DFT results

- CaGe<sub>4</sub>O<sub>9</sub> in C2, +0.5% (010) biaxial strain: r2SCAN+D3(BJ)-ATM ε<sub>∞</sub> (isotropic average) 3.278, zero-frequency electronic refractive index (directional average) 1.810
- BeZn<sub>3</sub>S<sub>2</sub>Te<sub>2</sub> in Amm2: r²SCAN ε<sub>∞</sub> (isotropic average) 6.552, zero-frequency electronic refractive index (directional average) 2.560
- MgCu2SiS2Se2 in Fmm2: PBEsol (remark: doubtful) ε<sub>∞</sub> (isotropic average) 7.629, zero-frequency electronic refractive index (directional average) 2.762
- ordered FrNaTe<sub>0.25</sub>Se<sub>0.75</sub> in I4mm: PBEsol ε<sub>∞</sub> (isotropic average) 4.670, zero-frequency electronic refractive index (directional average) 2.161, birefringence Δn (n<sub>e</sub> − n<sub>o</sub>) -0.011
- CaMg<sub>2</sub>CdO<sub>4</sub> in Cmmm, +3% (001) biaxial strain: r²SCAN ε<sub>∞</sub> (isotropic average) 3.747, zero-frequency electronic refractive index (directional average) 1.936
- Sr<sub>2</sub>AuP in Fm-3m: SOGGA (remark: doubtful) ε<sub>∞</sub> (isotropic average) 24.70, zero-frequency electronic refractive index (directional average) 4.970
- BaSr<sub>2</sub>As<sub>2</sub> in P-3m1: N12 ε<sub>∞</sub> (isotropic average) 7.928, zero-frequency electronic refractive index (directional average) 2.816
- K2Sb2STe2Se in P1: PBEsol (remark: doubtful) ε<sub>∞</sub> (isotropic average) 9.130, zero-frequency electronic refractive index (directional average) 3.022
- ordered Ba<sub>0.25</sub>Sr<sub>0.75</sub>HP in Imm2: PBEsol (remark: doubtful) ε<sub>∞</sub> (isotropic average) 6.375, zero-frequency electronic refractive index (directional average) 2.525
- MgCdZn<sub>4</sub>Se<sub>2</sub>Te<sub>4</sub> in C222, strained +1.2% in shear between [100] and [010]: PBEsol (remark: doubtful) ε<sub>∞</sub> (isotropic average) 8.025, zero-frequency electronic refractive index (directional average) 2.833
- Ba<sub>2</sub>Ag<sub>2</sub>O<sub>3</sub> in C2/m: r²SCAN ε<sub>∞</sub> (isotropic average) 4.243, zero-frequency electronic refractive index (directional average) 2.060
- Mg<sub>4</sub>GeSe<sub>5</sub> in I4/m: PBEsol ε<sub>∞</sub> (isotropic average) 11.03, zero-frequency electronic refractive index (directional average) 3.321